First-principles data

Q: What does r²SCAN molecular dynamics give for the recoil ejection of CH from the surface of diamond(111), with one H on each top C atom (kick along the outward normal to the group CH as a whole, which has 3 C-C bonds to the surface and whose C lies 1.10 Å below the highest atom, 0.88 nm² cell at 0 K, one trajectory after a recoil of 15.74 eV)?
A: The atomic-sphere magnetic moment of the CH group at t = 3.66 fs is 0.00 μB, the atomic-sphere magnetic moment of the CH group at t = 8.2 fs is 0.00 μB, the atomic-sphere magnetic moment of the CH group at t = 15.63 fs is 1.04 μB, the atomic-sphere magnetic moment of the CH group at t = 26.13 fs is 1.07 μB, the atomic-sphere magnetic moment of the CH group at t = 38.13 fs is 0.69 μB and the atomic-sphere magnetic moment of the CH group at t = 50.13 fs is 0.68 μB.